Simulation summary

We ran DFT-r2SCAN on Sc2InGaO6 [P-3m1] and found that its lowest optical phonon frequency at Γ (imaginary shown as negative) is 83.39 cm⁻¹.
We ran SevenNet-l3i5 (machine-learned potential) on ScInO<sub>3</sub> [R-3c] and found that its lowest optical phonon frequency at Γ (imaginary shown as negative) is -160.5 cm⁻¹.
We ran PBE+D4 on rocksalt cesium bromide ((001)-plane biaxial strain: -4.5%, cell clamped out of plane) and found that its lowest optical phonon frequency at Γ (imaginary shown as negative) is 64.57 cm⁻¹.
When δ-WN [P-6m2] (+1% uniaxial strain along [1-100], other dimensions held) is calculated with DFT-PBEsol, the lowest optical phonon frequency at Γ (imaginary shown as negative) is 466.6 cm⁻¹.